At the PBEsol on r2SCAN+rVV10 geometries level, the anatase polymorph of TiO2 doped substitutionally with 1 La (for Ti) and interstitially with 1 Li per 16 formula units (lowest-energy configuration found, zero stress, space group P1, axes of the ideal anatase cell with a ≤ b) (remark: not checked against measurements) shows a mean Z*aa(La) of 4.45 e, a mean La BEC along b of 4.54 e, an average c-axis Born charge of lanthanum of 4.66 e, a mean Z*aa(Ti) of 6.20 e, a mean Ti BEC along b of 6.15 e and an average c-axis Born charge of titanium of 5.45 e.